Calculated properties

[HSE06 on r²SCAN geometries] amorphous Ga-Zn oxide (Ga:Zn = 2:1), Zn atom (bonded to 4 O; 2.52 Å from the defect) at interstitial H (charge -1; as a hydroxyl; nearest metals Ga at 2.3 Å, Zn at 2.5 Å, Ga at 2.7 Å, Zn at 2.8 Å and Ga at 2.9 Å) (remark: such values missed their lab check; a learned potential made the glass; metals trap two of the electrons; the sign means little, as η is near 1): quadrupole coupling C_Q of ⁶⁷Zn = -23.5 MHz
[DD-r²SCAN] 2H-WSe₂ (P6₃/mmc, no. 194), W-site Re, spin-polarized, total moment 0 μB at charge state +1 and 1 μB at charge state 0 (remark: from an extrapolated curve; such values missed their lab check): relaxation energy (charge 0, from the geometry of charge +1) = 0.18 eV, Huang Rhys factor (charge 0, from the geometry of charge +1) = 13
[hybrid DFT (HSE06)] cubic InP (F4̄3m, no. 216), In-site Sn complexed with the P vacancy, charge +1, spin 1/2, about Cs symmetry, nucleus: In with 4 P at 2.55 to 2.58 Å, 4.22 Å from the atom with the most spin, mean of 2 alike (remark: this charge is never the stable one; the isotropic part lacks core polarization): principal ¹¹⁵In hyperfine value (smallest in size) = 79.8 MHz, principal ¹¹⁵In hyperfine value (middle in size) = 81.1 MHz, principal ¹¹⁵In hyperfine value (largest in size) = 96.5 MHz
[HSE06 on r²SCAN geometries] amorphous oxide of In and Zn in the atomic ratio 1:2, Zn atom (bonded to 4 O; 3.36 Å from the defect) at an O vacancy holding one H (charge +1; as H on metal; the missing O was bonded to 1 In and 3 Zn; nearest metals Zn at 1.9 Å, Zn at 1.9 Å, In at 2.4 Å, Zn at 2.8 Å and In at 3.0 Å) (remark: such values missed their lab check; a learned potential made the glass; includes a lasting rearrangement of the glass): quadrupole coupling C_Q of ⁶⁷Zn = 9.6 MHz
[DFT (r2SCAN)] a-In–Ga–Zn–O with cation ratio In:Ga:Zn = 10:1:1, O atom (bonded to 4 In; 2.99 Å from the defect) at an O vacancy (charge +2; the missing O was bonded to 3 In and 1 Ga; nearest metals Ga at 2.0 Å, In at 2.3 Å, In at 2.4 Å, In at 2.9 Å and In at 3.5 Å) (remark: such values missed their lab check; a learned potential made the glass; includes a lasting rearrangement of the glass; the sign means little, as η is near 1): quadrupole coupling C_Q of ¹⁷O = -2.16 MHz, field-gradient asymmetry η = 0.98
[PBE0-D3(BJ)//ωB97X-D3(BJ)] gaseous Co(NO), name: nitrosylcobalt (remark: not checked against measurements; a ground state's spin is unsure; lacks the spin-orbit correction): vertical electron affinity = 1.27 eV
[r²SCAN+rVV10] freestanding (111)-oriented cubic fluorite CeO₂ (Fm-3m) film 6 cation layers thick, 1×2 cell with bare faces: 1 Zr substituted for Ce, 102 Å² cell, dopant layer = outermost cation layer (remark: not checked against measurements): mean effective coordination number of Zr = 6.1, mean bond length of Zr = 2.180 Å, mean Bader charge of Zr = 2.64 e, mean change in the bond vectors far from the dopants = 0.00 Å
[r²SCAN+rVV10] (1̄11) facet of monoclinic HfO₂ hydroxylated to 2.3 terminal and 2.3 bridging OH sites per nm², band of the skeletal bend at C bonded to three C and Ru (2 modes per cell) at the reacting site after the step O-H* + Ru(EtCp)(dmpd) → O-Ru(EtCp)* + Hdmpd (dmpd = 2,4-dimethylpentadienyl), 1.3 nm² per periodic cell (remark: the product may have lower forms): share of the named motion in the band = 26 %
[r²SCAN-D4/SMD//B3LYP-D4] wet-etch step in which aqueous OH⁻ breaks the Y-O bond of the Y₂O₃ cluster model Y(OH)F(H₂O)-OY(OH)₂(H₂O), 3 more waters included explicitly, 1 mol dm⁻³ etchant, proceeds by hydrolysis (remark: this method missed its lab check; the metal has fewer neighbors than in many solids, so may react far more easily than its film; the metal may hold too few waters; ωB97M-V's barriers on metals are below measured ones; forms with a further bridge, which can be much lower, were left out): Gibbs energy barrier at 25 °C (largest rise from the reactants or any minimum reached first) = 34.5 kJ/mol, log10 of the Eyring rate per bond in s⁻¹ (25 °C, 1 mol/L of etchant) = 6.7
[r²SCAN on HSE06 geometries] HfSiO4 (I41/amd), vanadium (V, which isn't a vacancy) on Hf's site, charge -1, spin 1, about Cs symmetry, nucleus: O with 1 Si at 1.62 Å, 1 V at 2.10 Å and 1 Hf at 2.22 Å, 2.1 Å from the atom with the most spin, mean of 2 alike: net spin on the atom (in its Voronoi cell) = 0.010 electrons
[DFT (r2SCAN)] Si2 Ta1 (P6₂22, no. 180), freestanding 0.87-nm-diameter nanowire oriented along the [0001] direction, 27-atom Ta₉Si₁₈ repeat unit (remark: partly reconstructed from the ideal cut; magnetic here, unlike the bulk, perhaps spuriously): density of states at the Fermi level = 0.318 states/(eV atom)
[harmonic transition-state theory on RPBE//rev-vdW-DF2] the reaction Ni(iPr-amd)2* → Ni(iPr-amd)* + iPr-amd* on Al/Ni-terminated NiAl(110) precovered with 8.5 H per nm², 1.64 nm² cell, iPr-amd: N,N'-diisopropylacetamidinate (remark: the barrier may be far too high, as the path may not begin at the reactant's lowest pose; the surface itself rearranges; DFT didn't follow the whole path; may be too fast, as any rise to the separated fragments isn't counted; the reactant is unbound in this method, so this means little): log10 of the forward rate constant in s⁻¹ (200 °C) = 9.4, log10 of the forward rate constant in s⁻¹ (300 °C) = 10.0, log10 of the forward rate constant in s⁻¹ (400 °C) = 10.3